1. Ti at the Ir(111)‖3C-SiC(111) coincidence interface, SiC being Si-terminated, solute at its lowest-energy site, one per 0.77 nm², with SiC strained 1.9% and 1.9% to fit a 4:3 surface-cell match at 30° rotation: r2SCAN meta-GGA (remark: an idealized interface, with no sites tried inside the SiC) shortest Ti-C distance from the solute 2.55 Å, shortest Ti-Ir distance from the solute 2.65 Å, shortest Ti-Si distance from the solute 2.85 Å, Bader charge of the Ti solute 1.63 e, Hirshfeld magnetic moment of the Ti solute 0.00 μB, Voronoi volume of the Ti solute 14.7 Å³